Calculations on ordered Mg0.75Zn0.25Te (space group P-43m) with PET-OMAD-S (machine-learned potential) yield a formation energy from the elements of -0.71 eV per atom.
With LDA, we obtain for Heusler TiCu2In (space group Fm-3m) a formation energy from the elements of -0.17 eV per atom.